DFT results

| crystal | system | theory | remark | optical (conductivity) effective mass of electrons in the a direction (undoped host, RBA, same carrier density) [m0] | b-axis optical mass m*_opt (undoped host, rigid bands, same electron concentration) [m0] | electron optical mass parallel to c for the rigid-band host at equal carrier concentration [m0] |
|---|---|---|---|---|---|---|
| MgZnO2:H (space group Pmc2₁) with H substituting 6.25% of O, [H_O] = 2.6×10²¹ cm⁻³ | ordered alloy, periodic array of neutral dopants, site beside 2 Mg and 2 Zn, at the undoped r2SCAN lattice, site symmetry m, no spin-orbit coupling | TASK on r2SCAN geometries | the same calculation in HSE06 missed its lab check; another form is close in energy, and other methods may prefer it | 0.585 | 0.621 | 0.593 |
| MgZnO2:In (space group Pmc2₁) with In substituting 12.5% of Zn, [In_Zn] = 2.6×10²¹ cm⁻³ | long-range-ordered alloy, regularly spaced neutral dopants, constrained to the pristine r2SCAN cell, no SO coupling | TASK on r2SCAN geometries | the same calculation in HSE06 missed its lab check | 0.585 | 0.621 | 0.593 |